First-principles data

Formula	Symmetry	System	Theory	Surface formation energy [J/m²]
Na3HgF7	P1	(011) surface	r2SCAN meta-GGA	0.13
CaIn2P2	P63/mmc	(21-30) surface plane	r2SCAN meta-GGA	0.84
NaTi8O13	R-3	(21-34) surface plane	r2SCAN meta-GGA	0.86
Sc6Ni2N	P21/c	(11-1) surface plane, spin polarization neglected	r2SCAN meta-GGA	1.51
ZnSb2O6	P42/mnm	(110) surface	r2SCAN meta-GGA	1.25
tetragonal calcium wolframate	-	(112) surface plane	r2SCAN meta-GGA	0.67
titanium(II) oxide	P-62m	(11-20) surface plane	r2SCAN meta-GGA	1.86
NbIBr2Cl	Immm	(101) surface	r2SCAN+rVV10	0.23
RbZnScTe3	Cmcm	(010) surface plane	r2SCAN+rVV10	0.33
tetragonal spinel cobalt manganite	-	(110) surface plane	r2SCAN meta-GGA	1.16
AgCuGa2O4	P-6m2	(11-20) surface plane	r2SCAN meta-GGA	1.14
Ag2CdSnTe3S	Cm	(11-1) surface plane	r2SCAN+rVV10	0.44
TaMo	Cmmm	(001) surface plane	r2SCAN meta-GGA	2.93
PrPd2Ga	Pnma	(001) surface plane	r2SCAN meta-GGA	1.24
RbNbTeO6	Imma	(010) surface plane	r2SCAN meta-GGA	1.04
MgAl2Te4	I-4	(110) surface plane	r2SCAN meta-GGA	0.46